Simulation summary

r2SCAN meta-GGA run on B11 AgTi, hafnium-for-titanium substitution (Hf_Ti), site fraction 1/16 finished: lattice parameter a = 2.911 Å, cell parameter along the c axis = 8.166 Å, mean dopant–neighbour distance over the 12 closest atoms = 2.918 Å, atomic volume change ΔΩ/Ω0 = 0.995 %
r2SCAN meta-GGA run on HfRu₃Zr₂ [P4/mmm], niobium-for-hafnium substitution (Nb_Hf), site fraction 1/4 finished: lattice parameter a = 3.239 Å, cell parameter along the c axis = 9.742 Å, mean dopant–neighbour distance over the 8 closest atoms = 2.769 Å, atomic volume change ΔΩ/Ω0 = -0.602 %
r2SCAN meta-GGA run on C₈Nb₃Ti₅ [R3m], boron-for-carbon substitution (B_C) (site 2 of 8), 4.17% B doping finished: lattice parameter a = 3.112 Å, cell parameter along the c axis = 60.78 Å, mean dopant–neighbour distance over the 6 closest atoms = 2.239 Å, atomic volume change ΔΩ/Ω0 = 0.395 %
r2SCAN meta-GGA run on Ge₃O₂Sc₄Y₂ [I4/mmm], silicon-for-germanium substitution (Si_Ge) (9-fold site), 8.33% Si doping finished: lattice parameter a = 4.257 Å, cell parameter along the c axis = 22.87 Å, mean dopant–neighbour distance over the 9 closest atoms = 3.022 Å, atomic volume change ΔΩ/Ω0 = -0.122 %